Q: What does SevenNet-l3i5 (machine-learned potential) give for a neutral O vacancy (next to 1 Ga and 2 Si) in Ga2Al2SiO8 (C2/m) (26-atom cell, from the pure elements)?
A: The energy of formation is 4.97 eV.